DFT results

Al1 Co1 Ni1 Ti1 in P4_2/mmc was studied in HSE06 hybrid DFT, where its theoretical energy gap equals 0.0 eV.